Calculated properties

reaction Ni(Me-amd)2(g) + 4 H2O2(g) → Ni(s) + 4 CO2(g) + 4 HCN(g) + 11 H2(g), Me-amd: N,N'-dimethylacetamidinate | r²SCAN+rVV10//rev-vdW-DF2 (remark: this method missed its lab check, putting depositions too far uphill) | reaction energy (electronic) -2.57 eV | ΔG at 200 °C with each gas at 1 bar -13.56 eV | ΔG at 300 °C with each gas at 1 bar -15.33 eV | ΔG at 400 °C with each gas at 1 bar -17.12 eV
the reaction [RhCl(CO)2]2(g) → 2 Rh(s) + 2 C(s) + 2 CO2(g) + Cl2(g) | rev-vdW-DF2 (remark: this method missed its lab check, putting depositions too far uphill) | reaction energy (electronic) -0.03 eV | ΔG at 200 °C with each gas at 1 bar -0.90 eV | ΔG at 300 °C with each gas at 1 bar -1.07 eV | ΔG at 400 °C with each gas at 1 bar -1.24 eV
reaction Co(acac)2(g) + CH3CH(CH3)OH(g) → Co(s) + CH3C(CH3)O(g) + 4 C2H4(g) + 2 CO2(g), acac: acetylacetonate | RPBE//rev-vdW-DF2 (remark: this method missed its lab check, putting depositions too far uphill) | reaction energy (electronic) 1.28 eV | ΔG at 200 °C with each gas at 1 bar -2.92 eV | ΔG at 300 °C with each gas at 1 bar -3.71 eV | ΔG at 400 °C with each gas at 1 bar -4.49 eV
the reaction Co(acac)3(g) + 2 SiH3CH3(g) → CoSi2(s) + 11/5 CH2CCCCH2(g) + 6 CO(g) + 121/10 H2(g), acac: acetylacetonate | optB88-vdW//rev-vdW-DF2 (remark: this method missed its lab check, putting depositions too far uphill) | reaction energy (electronic) 18.37 eV | ΔG at 200 °C with each gas at 1 bar 4.16 eV | ΔG at 300 °C with each gas at 1 bar 1.75 eV | ΔG at 400 °C with each gas at 1 bar -0.68 eV
balanced reaction MoF6(g) + 14/3 SiH3Cl(g) → MoSi2(s) + 7/6 SiCl4(g) + 3/2 SiF4(g) + 7 H2(g) | optB88-vdW//rev-vdW-DF2 (remark: this method missed its lab check, putting depositions too far uphill) | reaction energy (electronic) -7.67 eV | ΔG at 200 °C with each gas at 1 bar -9.46 eV | ΔG at 300 °C with each gas at 1 bar -9.79 eV | ΔG at 400 °C with each gas at 1 bar -10.13 eV
the reaction WBr5(g) + 5/3 (CH3)2NNH2(g) → W(s) + 5/3 CH3NCH2(g) + 5/6 N2(g) + 5 HBr(g) | r²SCAN+rVV10//rev-vdW-DF2 (remark: this method missed its lab check, putting depositions too far uphill) | reaction energy (electronic) 2.22 eV | ΔG at 200 °C with each gas at 1 bar -1.79 eV | ΔG at 300 °C with each gas at 1 bar -2.47 eV | ΔG at 400 °C with each gas at 1 bar -3.15 eV
reaction Pt(MeCp)(CH3)3(g) + 10 H2(g) → Pt(s) + 9 CH4(g) | optB88-vdW//rev-vdW-DF2 (remark: this method missed its lab check, putting depositions too far uphill) | reaction energy (electronic) -9.74 eV | ΔG at 200 °C with each gas at 1 bar -7.42 eV | ΔG at 300 °C with each gas at 1 bar -7.23 eV | ΔG at 400 °C with each gas at 1 bar -7.01 eV
reaction Rh(MeCp)(chd)(g) + 15/2 H2(g) → Rh(s) + C6H6(g) + 6 CH4(g), chd: 1,3-cyclohexadiene | optB88-vdW//rev-vdW-DF2 (remark: this method missed its lab check, putting depositions too far uphill) | reaction energy (electronic) -6.82 eV | ΔG at 200 °C with each gas at 1 bar -5.34 eV | ΔG at 300 °C with each gas at 1 bar -5.25 eV | ΔG at 400 °C with each gas at 1 bar -5.13 eV
TiI4(g) + 4/3 NH3(g) → TiN(s) + 1/6 N2(g) + 4 HI(g) | rev-vdW-DF2 (remark: this method missed its lab check, putting depositions too far uphill) | reaction energy (electronic) 1.79 eV | ΔG at 200 °C with each gas at 1 bar 0.28 eV | ΔG at 300 °C with each gas at 1 bar 0.07 eV | ΔG at 400 °C with each gas at 1 bar -0.14 eV
reaction 31 Ni(Me-amd)2(g) + 12 SiHCl3(g) → Ni31Si12(s) + 62 CH3NC(CH3)NCH2(g) + 19 H2(g) + 36 HCl(g), Me-amd: N,N'-dimethylacetamidinate | optB88-vdW//rev-vdW-DF2 (remark: this method missed its lab check, putting depositions too far uphill) | reaction energy (electronic) 66.76 eV | ΔG at 200 °C with each gas at 1 bar 5.21 eV | ΔG at 300 °C with each gas at 1 bar -5.55 eV | ΔG at 400 °C with each gas at 1 bar -16.34 eV
reaction Ir(hfac)(CO)2(g) + NH3(g) → Ir(s) + 2 CF3CHO(g) + HCN(g) + 2 CO(g) + 1/2 H2(g), hfac: hexafluoroacetylacetonate | RPBE//rev-vdW-DF2 (remark: this method missed its lab check, putting depositions too far uphill) | reaction energy (electronic) 3.69 eV | ΔG at 200 °C with each gas at 1 bar 0.49 eV | ΔG at 300 °C with each gas at 1 bar -0.09 eV | ΔG at 400 °C with each gas at 1 bar -0.67 eV
the reaction Ni(CH2CHCH2)2(g) + SiH2I2(g) → NiSi(s) + 3 C2H2(g) + 3 H2(g) + I2(g) | RPBE//rev-vdW-DF2 (remark: this method missed its lab check, putting depositions too far uphill) | reaction energy (electronic) 6.21 eV | ΔG at 200 °C with each gas at 1 bar 2.38 eV | ΔG at 300 °C with each gas at 1 bar 1.72 eV | ΔG at 400 °C with each gas at 1 bar 1.04 eV
reaction Ru(C2H5)Cp(CO)2(g) + 5/2 HCHO(g) → Ru(s) + 7/2 C2H2(g) + 9/2 CO(g) + 4 H2(g) | RPBE//rev-vdW-DF2 (remark: this method missed its lab check, putting depositions too far uphill) | reaction energy (electronic) 10.08 eV | ΔG at 200 °C with each gas at 1 bar 3.13 eV | ΔG at 300 °C with each gas at 1 bar 1.92 eV | ΔG at 400 °C with each gas at 1 bar 0.70 eV
reaction 21/5 Ti5Si3(s) + SiH3CH3(g) → 17/5 Ti5Si4(s) + 3 TiH2(s) + TiC(s) | RPBE//rev-vdW-DF2 (remark: not checked against measurements) | reaction energy (electronic) -2.40 eV | ΔG at 200 °C with each gas at 1 bar -1.27 eV | ΔG at 300 °C with each gas at 1 bar -1.00 eV | ΔG at 400 °C with each gas at 1 bar -0.74 eV
reaction 5 Ti(CH3)Cl3(g) + 27/2 Si2Cl6(g) + 5/2 H2(g) → Ti5Si3(s) + 24 SiCl4(g) + 5 CH4(g) | RPBE//rev-vdW-DF2 (remark: this method missed its lab check, putting depositions too far uphill) | reaction energy (electronic) -3.77 eV | ΔG at 200 °C with each gas at 1 bar -6.64 eV | ΔG at 300 °C with each gas at 1 bar -7.23 eV | ΔG at 400 °C with each gas at 1 bar -7.77 eV
reaction 5 TaI5(g) + 3 N2H4(g) → Ta5N6(s) + 6 H2(g) + 25/2 I2(g) | r²SCAN+rVV10//rev-vdW-DF2 (remark: this method missed its lab check, putting depositions too far uphill) | reaction energy (electronic) 3.71 eV | ΔG at 200 °C with each gas at 1 bar -3.50 eV | ΔG at 300 °C with each gas at 1 bar -4.64 eV | ΔG at 400 °C with each gas at 1 bar -5.78 eV